DFT results

wurtzite ZnO (P63mc), Cr on Zn's site, net spin 2 μB at charge +2 and 3 μB at charge +1
functional: hybrid DFT (HSE06)
remark: such barriers missed their lab check, and real ones can be far lower
classical capture barrier from the configuration-coordinate curves (hole capture at charge +1): 0.01 eV